When the N-H pair (N_As–Hᵢ) in gallium arsenide (GaAs) (charge 0, spin 1/2, about C3v symmetry, nucleus: As with 4 Ga at 2.45 to 2.48 Å, 8.4 Å from the atom with the most spin, mean of 6 alike) is calculated with PBEsol on HSE06 geometries, the quadrupole coupling eQVzz/h of ⁷⁵As is 11.1 MHz and the net spin on the atom (in its Voronoi cell) is 0.002 electrons.